First-principles data

Compound, Space group, System, Method, Remark, Result
Ba3Ti2S6, "I4/mmm, No. 139", (001) in-plane biaxial strain of -0.5%, HSE06, "doubtful: the run may have ended in a false, metastable or unconverged electronic or spin state", DOS within ~0.4 eV of E_F 0.459 states/eV per atom; spin polarisation in the vicinity of the Fermi level 40.08 %; maximum site-projected spin moment 0.223 μ_B
CaCdCu4O6, Pmm2, -, PBEsol, -, DOS within ~0.4 eV of E_F 0.287 states/eV per atom